DFT results

r2SCAN+U gives Sr₃BiMn₂Ti₂O₁₂ in C2/m an electron effective mass at 3° from [101̄] of 1.3 m₀, an effective electron mass in the b direction of 4.7 m₀ and an electron effective mass at 3° from [101] of 7.5 m₀.
r2SCAN+U predicts that Ni(VO)₂(PO₄)₂ in P2₁/c has a c-axis electron effective mass of 2.9 m₀ and an effective electron mass in the b direction of 36 m₀.
r2SCAN+rVV10 gives Cs₅TlBr₆ in C2/m an effective electron mass at 5° to the a direction of 1.5 m₀, an effective electron mass in the b direction of 1.6 m₀ and an electron mass 5° off the ab-plane normal of 4.6 m₀.
r2SCAN+U predicts that CaV₂O₄ in R3m has a conduction-band effective mass parallel to the ab plane of 37 m₀ and a c-axis electron effective mass of 12 m₀.
r²SCAN gives Ag₂Ti₄O₉ in C2/m an effective electron mass in the b direction of 1.3 m₀ and a me*[100] of 47 m₀.
r²SCAN gives Na3Ag3ZnCl8 in R-3m a conduction-band effective mass parallel to the ab plane of 0.38 m₀ and a c-axis electron effective mass of 0.42 m₀.
r2SCAN+U gives KVP₂O₇ in P2₁/c a c-axis electron effective mass of 4.8 m₀ and an effective electron mass in the b direction of 12 m₀.
r2SCAN+rVV10 gives Cs2KInI4 in P2/m an effective electron mass in the b direction of 0.34 m₀, an effective electron mass at 15° to the a* axis of 0.67 m₀ and an electron effective mass me* at 15° from c of 2.2 m₀.
r²SCAN predicts that Cs₂KZn₂F₇ in I4/mmm has a conduction-band effective mass parallel to the ab plane of 0.48 m₀ and a c-axis electron effective mass of 0.50 m₀.
r²SCAN gives Sr₂CuReN₄ in P2₁/m an electron effective mass me* at 2° from c of 0.36 m₀, an effective electron mass in the b direction of 0.50 m₀ and an effective electron mass at 2° to the a* axis of 3.8 m₀.
r2SCAN+rVV10 predicts that Ba₃(BO₃)Br₃ in P1̄ has a conduction-band effective mass 9° off the ac-plane normal of 0.44 m₀, an electron effective mass at 3° from [101̄] of 0.47 m₀ and an electron effective mass at 20° from [11̄1] of 0.51 m₀.
r²SCAN predicts that La2WO6 in Pmn21 has a c-axis electron effective mass of 1.2 m₀, a me*[100] of 1.8 m₀ and an effective electron mass in the b direction of 4.1 m₀.
r²SCAN predicts that NaVTeO₅ in P2₁/c has an electron mass 11° off the ab-plane normal of 1.7 m₀, an effective electron mass at 11° to the a direction of 8.8 m₀ and an effective electron mass in the b direction of 14 m₀.
r2SCAN+U+rVV10 predicts that CoO2 in C2/m has an effective electron mass in the b direction of 2.2 m₀, an effective electron mass at 4° to the a direction of 3.7 m₀ and an electron mass 4° off the ab-plane normal of 24 m₀.
r2SCAN+rVV10 gives K₄YNp₃S₈ in R3̄m a conduction-band effective mass parallel to the ab plane of 0.38 m₀ and a c-axis electron effective mass of 0.75 m₀.
r2SCAN+rVV10 gives BiXeF₉ in P1̄ an electron effective mass at 12° from [011̄] of 1.4 m₀, an electron effective mass at 7° from [011] of 2.0 m₀ and an effective electron mass at 4° to the a* axis of 20 m₀.
r2SCAN+rVV10 gives ordered Cs₀.₅K₀.₅CaAs in P4mm a conduction-band effective mass parallel to the ab plane of 0.25 m₀ and a c-axis electron effective mass of 0.36 m₀.
r2SCAN+rVV10 predicts that Tl₃La₂CeSe₆ in C2/m has an effective electron mass at 2° to the a direction of 8.2 m₀, an effective electron mass in the b direction of 11 m₀ and an electron mass 2° off the ab-plane normal of 21 m₀.
r2SCAN+U gives ZnInMoF₆ in P312 a conduction-band effective mass parallel to the ab plane of 0.89 m₀ and a c-axis electron effective mass of 1.3 m₀.
r2SCAN+rVV10 predicts that SmTeI in Pmmn has a me*[100] of 0.64 m₀, an effective electron mass in the b direction of 0.77 m₀ and a c-axis electron effective mass of 1.1 m₀.
r2SCAN+rVV10 gives ordered Cd₀.₈Zn₀.₂Te in R3m a conduction-band effective mass parallel to the ab plane of 0.10 m₀ and a c-axis electron effective mass of 0.12 m₀.
r2SCAN+rVV10 predicts that LiSrScBr₆ in P3̄1c has a conduction-band effective mass parallel to the ab plane of 12 m₀ and a c-axis electron effective mass of 24 m₀.
r²SCAN predicts that SrAl₂B₂₈ in P1 has an electron effective mass at 22° from [11̄0] of 0.60 m₀, an electron effective mass at 17° from [110] of 1.0 m₀ and an electron effective mass at 18° from [011] of 3.8 m₀.
r2SCAN+rVV10 gives TlCaI₃ in Cmcm a me*[100] of 0.36 m₀, an effective electron mass in the b direction of 0.65 m₀ and a c-axis electron effective mass of 0.89 m₀.